Calculated properties

We ran PBEsol ΔSCF on r2SCAN+rVV10 geometries on a C atom (in C2H5; bonded to 2 H and C, and to 2 Ru of the surface) of reacted ZnEt2 (split into C2H5Zn (on Ru) and C2H5 (on Ru)) on Ru(0001), with a quarter layer of O in hcp hollows (2×2) (coverage 0.57 per nm²) (remark: not checked against measurements; other products may be lower) and found that its core-level C 1s binding-energy shift (relative to C bonded to 2 H, C and Zn in gaseous ZnEt2, after adding the adsorbate-free surface's work function) is -0.39 eV.

When a C atom (bonded to 3 F and C) of gaseous trifluoroacetic acid (CF3COOH) (isolated molecule) is calculated with CCSD(T) with a fixed core hole on r2SCAN+rVV10 geometries, the core-level C 1s binding-energy shift (relative to C bonded to 4 H in gaseous CH4) is 8.44 eV.

We ran PBEsol ΔSCF on r2SCAN+rVV10 geometries on a C atom (bonded to H and 2 C; one of 3 alike) of intact adsorbed Pt(MeCp)Me3 on bare (100) face of TiN (coverage 0.86 per nm²) (remark: not checked against measurements; partly dissociated, with a bond stretched by over 18%) and found that its core-level C 1s binding-energy shift (relative to C bonded to H, 2 C and Pt in gaseous Pt(MeCp)Me3, a mean over 3 such atoms, after adding the adsorbate-free surface's work function) is -2.82 eV.

We ran r2SCAN ΔSCF on r2SCAN+rVV10 geometries on a C atom (in C2H6NSb; bonded to 3 H and N; one of 2 alike) of the adsorbed product of the step O-H* + O-Sb(NMe2)2* → (O)2Sb(NMe2)* + HNMe2 (earlier: Sb(NMe2)3 binds at O-H and loses NMe2 as HNMe2) on OH-terminated amorphous SiO2 (4.1 OH nm⁻²) (coverage 0.69 per nm²) (remark: not checked against measurements; one small patch, and a learned potential made the glass; the surface is metastable, as it has a lower form; the product may have lower forms; less sure, as electrons probably drifted into a level that the hole pulls down) and found that its core-level C 1s binding-energy shift (relative to C bonded to 3 H and N in gaseous Sb(NMe2)3) is 0.22 eV and its final-state (screening) part of the C 1s shift (relative to C bonded to 3 H and N in gaseous Sb(NMe2)3) is -0.43 eV.